{"formula": "monoclinic indium orthotantalate", "case": "+0.5% uniaxial strain along [010]", "xc": "HISS", "computed bandgap [eV]": 6.21}
{"formula": "AlB2N3", "sg": "P3m1", "case": "at 3 GPa", "xc": "r2SCAN0", "computed bandgap [eV]": 5.51}
{"formula": "Sc2ZrTiAg8", "sg": "I4/mmm", "xc": "HSEsol", "computed bandgap [eV]": 0.00}
{"formula": "Ta2Co", "sg": "I4/mcm", "case": "+1% biaxial strain in the (110) plane", "xc": "EAM (force field)", "E_strain [meV per atom]": 2.419, "mean in-plane normal stress in the tension-positive convention [GPa]": 2.443}
{"formula": "Ba2VO4", "sg": "I4/mmm", "case": "+3% biaxial strain in the (100) plane", "xc": "MACE-MPA-0 (machine-learned potential)", "remark": "without LO-TO splitting", "highest phonon wavenumber at q = 0 (without LO–TO splitting) [cm-1]": 422}
{"formula": "MgZnO2", "sg": "P-3m1", "case": "at 10 GPa", "xc": "rigid-ion Morse (force field)", "mean atomic volume [Å3/atom]": 8.8}
{"formula": "Mn3FeAl4", "sg": "P4/mmm", "xc": "PBEsol", "remark": "without LO-TO splitting", "highest phonon wavenumber at q = 0 (without LO–TO splitting) [cm-1]": 366}
{"formula": "Sr2Pt3Sn", "sg": "R-3m", "case": "on the lattice of Sr2Rh3Sn", "xc": "PBEsol", "electronic density of states near the Fermi level (within about 0.2 eV) [states/eV per atom]": 0.489, "orientationally averaged unscreened plasma frequency [eV]": 5.078, "ab-plane unscreened plasma frequency [eV]": 4.138, "ωp ∥ c [eV]": 6.567, "⟨ρλ⟩ (orientational average) [10⁻¹⁶ Ω m²]": 12.37, "basal-plane resistivity scaling figure of merit (ρ0λ) [10⁻¹⁶ Ω m²]": 17.00}
{"formula": "alpha-Ga4GeO8", "sg": "C2/m", "xc": "r2SCAN", "mean electronic dielectric constant ε∞": 3.620, "zero-frequency electronic refractive index (directional average)": 1.903}
{"formula": "CaBeGe", "sg": "F-43m", "xc": "PBEsol", "mean atomic volume [Å3/atom]": 20.3}
{"formula": "W4Si3Ge5", "sg": "Imm2", "xc": "HISS+SOC", "electronic density of states near the Fermi level (within about 0.4 eV) [states/eV per atom]": 0.094}
{"formula": "RaCd2Sb2", "sg": "P-3m1", "case": "at 6 GPa", "xc": "PBEsol", "remark": "without LO-TO splitting", "highest phonon wavenumber at q = 0 (without LO–TO splitting) [cm-1]": 165}